First-principles data

Crystal & Space group & Case & Theory & Remark & Result \\
\hline
IrLaCa$_2$Sr & P4/mmm & - & MS-B86bl & - & volume per atom 38.1 Å3/atom \\
WTa$_5$N$_6$ & P$\bar{6}$ & - & r2SCAN+SOC & - & calculated E$_g$ 0.00 eV \\
Zn7Sb & P-6m2 & - & DFT (r2SCAN) & - & ΔE$_f$ 0.17 eV per atom \\
ZrSe$_2$Br$_2$ & C2/m & ε$_{biax}$ = -3.6% in the (001) plane & HSE06+D3 & - & minimum optical phonon frequency ω$_{min}$ at the Γ point (imaginary modes negative) 61.80 cm⁻¹ \\
AgLaF$_4$ & P4/mmm & - & SevenNet-0 (machine-learned potential) & - & volume per atom 16.7 Å3/atom \\
ZnCdMg$_2$O$_4$ & R$\bar{3}$m & - & LDA (VWN) & doubtful & directional harmonic mean hole mass ⟨1/m$_h$*⟩⁻¹ 1.172 m_0 \\
Ga$_3$InAs$_2$Sb$_2$ & Amm2 & external pressure of 4 GPa & r2SCAN+D4 & - & volume per atom 25.4 Å3/atom \\
Ga$_3$Ru$_2$Ca & P6/mmm & - & optB88-vdW & - & ΔE$_f$ -0.32 eV per atom \\